Compound; System; Theory; Remark; Common logarithm of the ratio of the uptake rate on nitrided Si to that on HfO₂ at 250 °C; Common logarithm of the ratio of the uptake rate on nitrided Si to that on HfO₂ at 400 °C; Common logarithm of the ratio of the uptake rate on nitrided Si to that on HfO₂ at 550 °C
Si(100)-(2×1), with one NH2 and one H on each dimer, and every NH2 on the same side of the row versus amorphous HfO2 with 6.7 OH per nm²; initial uptake of MoO2Cl2 with no inhibitor, precursor at 10 Pa; transition-state theory on rev-vdW-DF2//r²SCAN+rVV10 (no better than guessing on published processes); "this method missed its lab check on sticking probabilities; first steps on ideal surfaces, not a film's selectivity; one patch of a glass that a learned potential made; this approach missed its lab check on selectivity"; -1.4; -1.8; -2.1